Computed values

When the dissociative ionization channel e⁻ + HSCH$_2$CH$_2$SH → CH$_2$CH$_2$SH⁺ + SH + 2e⁻ (gas phase, rearranged cation) (parent molecule: 1,2-ethanedithiol) is calculated with CCSD(T)//ωB97X-D3(BJ) (remark: not checked against measurements), the thermochemical threshold energy at 0 K is 9.82 eV.
When the gas-phase dissociative ionization e⁻ + AlMe2(Me-amd) → AlMe2⁺ + Me-amd + 2 e⁻ (Me-amd: N,N'-dimethylacetamidinato) is calculated with B2GP-PLYP-D3(BJ)//ωB97X-D3(BJ) (remark: not checked against measurements), the thermochemical threshold energy at 0 K is 11.35 eV.
We ran PBE0-D3(BJ)//ωB97X-D3(BJ) on the gas-phase dissociative ionization e⁻ + FeCpCl(CO)2 → FeCl(CO)2⁺ + Cp + 2 e⁻ (remark: not checked against measurements) and found that its thermochemical threshold energy at 0 K is 10.35 eV.
When the gas-phase dissociative electron attachment e⁻ + MnMe(CO)4 → MnMe(CO)3⁻ + CO is calculated with B2GP-PLYP-D3(BJ)//ωB97X-D3(BJ) (remark: not checked against measurements; the double hybrid and the other functionals disagree; spin-contaminated), the thermochemical threshold energy at 0 K is 1.00 eV.
When the gas-phase ion-pair formation e⁻ + Si(NMe2)3(OH) → Si(NMe2)2(OH)⁺ + NMe2⁻ + e⁻ is calculated with PBE0-D3(BJ)//ωB97X-D3(BJ) (remark: not checked against measurements), the thermochemical threshold energy at 0 K is 9.13 eV.
We ran r2SCAN-D4//ωB97X-D3(BJ) on the reaction NiCl$_2$(PH$_3$)(g) + e⁻ → NiCl$_2$⁻(g) + PH$_3$(g) (remark: not checked against measurements) and found that its thermochemical threshold energy at 0 K is -1.75 eV.
When the gas-phase dissociative ionization e⁻ + HfCl3(OtBu) → HfCl2(OtBu) + Cl⁺ + 2 e⁻ is calculated with B2GP-PLYP-D3(BJ)//ωB97X-D3(BJ) (remark: not checked against measurements), the thermochemical threshold energy at 0 K is 18.23 eV.
When dissociative electron attachment to gas-phase GeCl$_2$(THF) yielding GeCl$_2$⁻ and tetrahydrofuran (thf: tetrahydrofuran) is calculated with ωB97M-V//ωB97X-D3(BJ) (remark: not checked against measurements), the thermochemical threshold energy at 0 K is -0.60 eV.
When the gas-phase ion-pair formation e⁻ + MoCp2Br → MoCpBr⁺ + Cp⁻ + e⁻ is calculated with PBE0-D3(BJ)//ωB97X-D3(BJ) (remark: not checked against measurements), the thermochemical threshold energy at 0 K is 8.30 eV.
When the gas-phase dissociative ionization e⁻ + GeH(NMe2) → Ge(NMe2) + H⁺ + 2 e⁻ is calculated with CCSD(T)//ωB97X-D3(BJ) (remark: not checked against measurements), the thermochemical threshold energy at 0 K is 16.57 eV.
When the gas-phase dissociative electron attachment e⁻ + HfI(NMe2) → HfI⁻ + NMe2 is calculated with r2SCAN-D4//ωB97X-D3(BJ) (remark: not checked against measurements), the thermochemical threshold energy at 0 K is 3.14 eV.
We ran CCSD(T)//ωB97X-D3(BJ) on the gas-phase dissociative electron attachment e⁻ + TiCpH2 → TiCpH⁻ + H (remark: not checked against measurements; a ground state's spin is unsure) and found that its thermochemical threshold energy at 0 K is 2.29 eV.
When the gas-phase dissociative electron attachment e⁻ + hfac → CF3C(O)CHCO + CF3⁻ (parent molecule: the neutral radical of the hexafluoroacetylacetonato ligand) is calculated with PBE0-D3(BJ)//ωB97X-D3(BJ) (remark: not checked against measurements), the thermochemical threshold energy at 0 K is -0.58 eV.
We ran ωB97M-V//ωB97X-D3(BJ) on the gas-phase dissociative ionization e⁻ + nPrNH2 → NH2CH2CH2⁺ (rearranged) + CH3 + 2 e⁻ (parent molecule: propylamine) and found that its thermochemical threshold energy at 0 K is 8.97 eV.
When dissociative electron attachment to gas-phase OsBr$_2$ yielding Br⁻ and OsBr is calculated with B2GP-PLYP-D3(BJ)//ωB97X-D3(BJ) (remark: not checked against measurements; includes a large, rough spin-orbit shift), the thermochemical threshold energy at 0 K is 0.32 eV.
We ran B2GP-PLYP-D3(BJ)//ωB97X-D3(BJ) on dissociative electron attachment to gas-phase SnBr$_2$ yielding Br⁻ and SnBr (remark: not checked against measurements) and found that its thermochemical threshold energy at 0 K is 0.13 eV.